DFT results

At the r²SCAN+rVV10 level, MgBe₃Se₄ [P4̄3m] shows a cell volume per atom of 19.2 Å3/atom.
At the DFT (PBEsol) level, HfNbN [P4/mmm] shows a cell volume per atom of 13.6 Å3/atom.